Calculated properties

GaVO3 in R-3 by r2SCAN+U => cell volume per atom 9.9 Å³ per atom
Ca3GeO5 in P63mc by r²SCAN => cell volume per atom 14.3 Å³ per atom